Simulation summary

compound & system & method & remark & result \\
\hline
clean Mo(110) surface & C atom (bonded to 3 H and N; one of 2 alike) of intact adsorbed SiMe3(NMe2), adsorption density 0.89 nm⁻² & r2SCAN+rVV10 & at best metastable, as a reacted form is lower & length of the shortest carbon–hydrogen bond 1.09 Å; longest C–H bond 1.11 Å; d(C–N) 1.48 Å; vertical position with respect to the top non-H surface atom prior to adsorption 2.9 Å \\
bare (0001) surface of α-Al₂O₃ & C atom (bonded to 3 H and Ga; C-Ga 1.99 Å) of intact adsorbed GaMe3, adsorption density 0.73 nm⁻² & r2SCAN+rVV10 & at best metastable, as a reacted form is lower & length of the shortest carbon–hydrogen bond 1.09 Å; longest C–H bond 1.11 Å; vertical position with respect to the top non-H surface atom prior to adsorption 2.5 Å \\
Ru(0001) with one hcp-bound O atom per four top-layer Ru atoms (2×2 periodicity) & C atom (bonded to 3 H and B; C-B 1.61 Å; one of 2 alike) of intact adsorbed BMe3, adsorption density 0.99 nm⁻² & r2SCAN+rVV10 & - & length of the shortest carbon–hydrogen bond 1.09 Å; longest C–H bond 1.10 Å; vertical position with respect to the top non-H surface atom prior to adsorption 2.3 Å \\
amorphous HfO2 with 6.7 OH per nm² & C atom (bonded to 2 H and 2 C; one of 2 alike) of intact adsorbed butanal, coverage 0.84 per nm² & r2SCAN+rVV10 & one small patch, and a learned potential made the glass; a bond of the surface opens & length of the shortest carbon–hydrogen bond 1.09 Å; longest C–H bond 1.10 Å; C–C bond length 1.52 Å; vertical position with respect to the top non-H surface atom prior to adsorption 0.6 Å \\
β-Si₃N₄ (0001) with surface densities of 6.0 nm⁻² for NH₂ and 6.0 nm⁻² for NH & C atom (in C8H11O2Si; bonded to 3 H and O; one of 2 alike) of the adsorbed product of the step N-H* + SiPh(OMe)3 → N-SiPh(OMe)2* + MeOH, adsorption density 0.67 nm⁻² & r2SCAN+rVV10 & the product may have lower forms & length of the shortest carbon–hydrogen bond 1.09 Å; longest C–H bond 1.10 Å; d(C–O) 1.42 Å; vertical position with respect to the top non-H surface atom prior to adsorption 2.1 Å \\
amorphous InGaZnO₄ with 6.9 OH groups/nm² & C atom (in C2H6Si; bonded to 3 H and Si; C-Si 1.88 Å) of the adsorbed product of the step O-H* + O-SiMe2(NMe2)* → (O)2SiMe2* + HNMe2 (earlier: SiMe2(NMe2)2 binds at O-H and loses NMe2 as HNMe2), adsorption density 0.86 nm⁻² & r2SCAN+rVV10 & one small patch, and a learned potential made the glass; the surface is metastable, as it has a lower form; the product may have lower forms & length of the shortest carbon–hydrogen bond 1.09 Å; longest C–H bond 1.10 Å; vertical position with respect to the top non-H surface atom prior to adsorption -0.2 Å \\
hydroxyl-terminated hexagonal La₂O₃(0001) with a surface OH density of 10.0 nm⁻² & C atom (in C2H5S; bonded to 2 H, C and S) of the adsorbed product of the step OH* + EtSH → SEt* + H2O, adsorption density 0.83 nm⁻² & r2SCAN+rVV10 & one of several forms of this termination; the surface is metastable, as it has a lower form; the product may have lower forms & length of the shortest carbon–hydrogen bond 1.09 Å; longest C–H bond 1.10 Å; C–C bond length 1.52 Å; d(C–S) 1.83 Å; vertical position with respect to the top non-H surface atom prior to adsorption 1.7 Å \\
pristine NiAl(110) & C atom (in C2H3O; bonded to 3 H and C) of reacted acetic acid (split into C2H3O (on Al and Ni) and OH (on Al and Ni)), adsorption density 1.08 nm⁻² & r2SCAN+rVV10 & other products may be lower & length of the shortest carbon–hydrogen bond 1.09 Å; longest C–H bond 1.10 Å; C–C bond length 1.50 Å; vertical position with respect to the top non-H surface atom prior to adsorption 2.9 Å \\
amorphous SiO₂ with 4.1 OH groups/nm² & C atom (bonded to 2 H, N and C; C-N 1.50 Å, C-C 1.52 Å) of intact adsorbed Hf(NEtMe)4, adsorption density 0.69 nm⁻² & r2SCAN+rVV10 & one small patch, and a learned potential made the glass; the surface is metastable, as it has a lower form; at best metastable, as a reacted form is lower & length of the shortest carbon–hydrogen bond 1.09 Å; longest C–H bond 1.10 Å; vertical position with respect to the top non-H surface atom prior to adsorption 1.2 Å \\
pristine RuAl(110) & C atom (in CH3; bonded to 3 H, and to 2 Ru of the surface) of reacted AlMe2(OiPr) (split into C4H10AlO (on Al and Ru) and CH3 (on Ru)), adsorption density 1.00 nm⁻² & r2SCAN+rVV10 & other products may be lower & length of the shortest carbon–hydrogen bond 1.09 Å; longest C–H bond 1.17 Å; minimum adsorbate–substrate bond length d(C–Ru) 2.19 Å; maximum bond length r_max(C–Ru_surf) 2.40 Å; vertical position with respect to the top non-H surface atom prior to adsorption 1.9 Å \\
clean W(110) surface & C atom (in C6H15O3Si; bonded to 2 H, O and C; C-O 1.43 Å, C-C 1.51 Å) of reacted Si(OEt)4 (split into C6H15O3Si (on W) and C2H5O (on W)), adsorption density 0.88 nm⁻² & r2SCAN+rVV10 & other products may be lower & length of the shortest carbon–hydrogen bond 1.09 Å; longest C–H bond 1.10 Å; vertical position with respect to the top non-H surface atom prior to adsorption 3.9 Å \\
pristine AlN(101̄0) & C atom (bonded to 3 H and C; one of 2 alike) of intact adsorbed acetylacetone (enol), adsorption density 1.08 nm⁻² & r2SCAN+rVV10 & at best metastable, as a reacted form is lower & length of the shortest carbon–hydrogen bond 1.09 Å; longest C–H bond 1.10 Å; C–C bond length 1.49 Å; vertical position with respect to the top non-H surface atom prior to adsorption 3.3 Å \\
pristine TiN(100) & C atom (bonded to 3 H and C; one of 3 alike) of intact adsorbed NEt3, adsorption density 0.86 nm⁻² & r2SCAN+rVV10 & - & length of the shortest carbon–hydrogen bond 1.09 Å; longest C–H bond 1.10 Å; C–C bond length 1.52 Å; vertical position with respect to the top non-H surface atom prior to adsorption 2.8 Å \\
Si(100)-(2×1) with every dimer capped by one NH₂ and one H, the NH₂ groups aligned on one side of the row & C atom (in C9H24HfN3; bonded to 3 H and N; one of 3 alike) of the adsorbed product of the step N-H* + Hf(NEtMe)4 → N-Hf(NEtMe)3* + HNEtMe, adsorption density 0.85 nm⁻² & r2SCAN+rVV10 & the product may have lower forms & length of the shortest carbon–hydrogen bond 1.09 Å; longest C–H bond 1.10 Å; d(C–N) 1.45 Å; vertical position with respect to the top non-H surface atom prior to adsorption 2.4 Å \\
clean C54 TiSi₂(001) surface & C atom (in C2H5; bonded to 2 H and C, and to Si of the surface) of reacted GaEt3 (split into C4H10Ga (on Si and Ti) and C2H5 (on Si and Ti)), adsorption density 0.64 nm⁻² & r2SCAN+rVV10 & the thin slab distorts; the surface is metastable, as it has a lower form; other products may be lower & length of the shortest carbon–hydrogen bond 1.09 Å; longest C–H bond 1.10 Å; C–C bond length 1.53 Å; distance from adsorbate C to the bonded surface Si atom 1.95 Å; vertical position with respect to the top non-H surface atom prior to adsorption 2.2 Å \\